## Cs2F6S [#225]
DFT (r2SCAN) results
density: 3.75 g/cc
decomposition energy (negative if stable): 58 meV atom⁻¹
cohesive energy: 3.31 eV per atom

## Co5Ga3Ti3 [#156]
DFT-PBE results
density: 7.47 g/cc
decomposition energy (negative if stable): 6 meV atom⁻¹
cohesive energy: 4.94 eV per atom
N(EF): 0.12 per eV per atom

## LiOH·2H2O [#1]
r2SCAN+rVV10 results
density: 1.59 g/cc
decomposition energy (negative if stable): 29 meV atom⁻¹
cohesive energy: 3.68 eV per atom

## BiGdO2Th [#63]
DFT (r2SCAN) results
density: 10.14 g/cc
decomposition energy (negative if stable): 28 meV atom⁻¹
cohesive energy: 6.51 eV per atom